Task: estimate the LAK ΔSCF on r2SCAN geometries result for a hydroxyl's O at interstitial H (charge -1; with two electrons trapped on metals) in a-In2O3 (remark: a learned potential made the glass; most sites may ionize in a larger cell; some sites aren't minima in HSE06; most sites include a lasting rearrangement of the glass; most sites are probably less stable than at charge +1).
Answer: dispersion (1 s.d.) of oxygen 1s core-level shifts among 35 sites 0.39 eV

Q: What does HSE06 ΔSCF on r2SCAN geometries give for the O atom (of those within 4 Å) whose 1s level changes most at an O vacancy (charge +2) in amorphous In-Ga-Zn-O (In:Ga:Zn = 4:2:3) (remark: not checked against measurements; a learned potential made the glass; some sites aren't minima in HSE06; some sites include a lasting rearrangement of the glass)?
A: The dispersion (1 s.d.) of oxygen 1s core-level shifts among 24 sites is 0.58 eV.

Q: What does LAK ΔSCF on r2SCAN geometries give for the O atom (of those within 4 Å) whose 1s level changes most at an O vacancy holding one H (charge -1; with two electrons trapped on metals) in amorphous In-Zn oxide (In:Zn = 1:1) (remark: not checked against measurements; a learned potential made the glass; most sites may ionize in a larger cell; some sites aren't minima in HSE06; most sites are probably less stable than at charge +1)?
A: The dispersion (1 s.d.) of oxygen 1s core-level shifts among 18 sites is 0.44 eV.

Task: estimate the LAK ΔSCF on r2SCAN geometries result for the O atom (of those within 4 Å) whose 1s level changes most at an O vacancy (charge +2) in amorphous In-Ga-Zn-O (In:Ga:Zn = 5:1:3) (remark: not checked against measurements; a learned potential made the glass; some sites aren't minima in HSE06; some sites include a lasting rearrangement of the glass).
Answer: dispersion (1 s.d.) of oxygen 1s core-level shifts among 27 sites 0.41 eV

Q: What does HSE06 ΔSCF on r2SCAN geometries give for the O atom (of those within 4 Å) whose 1s level changes most at interstitial H (charge -1) in amorphous InGaZnO4 of low density (5.53 g/cm³) (remark: not checked against measurements; a learned potential made the glass; some sites include a lasting rearrangement of the glass; most sites probably have a lower form)?
A: The dispersion (1 s.d.) of oxygen 1s core-level shifts among 32 sites is 0.33 eV.

Task: estimate the HSE06 ΔSCF on r2SCAN geometries result for the O atom (of those within 4 Å) whose 1s level changes most at an O vacancy holding one H (charge +1) in amorphous indium zinc oxide with an atomic In:Zn ratio of 2:1 (remark: not checked against measurements; a learned potential made the glass; some sites aren't minima in HSE06; some sites include a lasting rearrangement of the glass).
Answer: dispersion (1 s.d.) of oxygen 1s core-level shifts among 24 sites 0.38 eV